According to PBEsol at r2SCAN's lattice, the C_Si-P_Si complex in β-Si3N4 (P63/m, No. 176) (q = -1, point group C1) has a bond length P-N (the shortest at the defect) of 1.546 Å and a mean distance from C to 3 N neighbours (for the defect's C) of 1.500 Å.